Computed values

crystal	case	theory	remark	reaction barrier referenced to the separately adsorbed reactants [eV]
reaction Rh(EtCp)(chd)* + H* → Rh(chd)* + EtCpH* on Rh(211)	EtCpH: 1-ethylcyclopentadiene, chd: 1,3-cyclohexadiene	RPBE//rev-vdW-DF2	an adsorbate's ring lies on the surface, and has nearly left its metal; the path may rise further; only an estimate, as no saddle converged	2.81